Crystal; System; Functional; QB(K) [e]; Shortest K-S distance [angstrom]
K single atom on pristine GaS monolayer, free-standing; at the relaxed adatom position; r2SCAN+rVV10; 0.90; 3.12